PBEsol run on ordered PtSi0.25Ge0.75 (Pm, no. 6), (100) plane strained biaxially by -0.5% finished: volume = 15.8 Å³ per atom